Q: What does RPBE give for interfacial diffusion of S at the Rh(111)/TaN(0001) coincidence interface with N-terminated WC-type TaN (surface cell ratio 16:13, misorientation 13.9°, ε1 = 1.5% and ε2 = 1.5% in TaN) (remark: the same calculation in r2SCAN missed its lab check; an idealized interface)?
A: The Em of the substitutional S–Rh vacancy pair along [-101] is 1.30 eV and the Em of the substitutional S–Rh vacancy pair along [1-21] is 1.30 eV.